First-principles data

ZnS [P3m1, No. 156], -2.4% biaxial strain parallel to (0001)
functional: DFT (r2SCAN)
E(ε) − E(0): 11.99 meV/atom
mean in-plane stress (negative in compression): -4.120 GPa

CdZnSnO4 [Pmma], +1.5% uniaxial strain along [001]
functional: DFT (PBEsol)
remark: doubtful
harmonic average of the effective mass of holes over crystal directions: 2.886 m_0